DFT results

| Crystal | Symmetry | Functional | Hole mass (in the ab plane) [m_e] |
|---|---|---|---|
| rhombohedral C2InNaO6 | R-3, #148 | r2SCAN | 3.2 |